Computed values

When COH* dissociation into OH* and C* on Si-terminated HfSi(210), cell axes b < c < a is calculated with rev-vdW-DF2, the C-O distance in the transition state (breaking bond) is 1.96 Å, the magnitude of the transition state's imaginary frequency (rigid slab) is 358 cm-1, the net Bader charge on the adsorbate in the transition state is -1.94 e and the zero-point correction to the forward barrier is -0.08 eV.
When CH3O(ads) → CH3(ads) + O(ads) on Al/Cu-terminated η2-CuAl(001) in the b < c < a axis setting is calculated with rev-vdW-DF2, the C-O distance in the transition state (breaking bond) is 2.35 Å, the magnitude of the transition state's imaginary frequency (rigid slab) is 257 cm-1, the net Bader charge on the adsorbate in the transition state is -1.45 e and the zero-point correction to the forward barrier is -0.17 eV.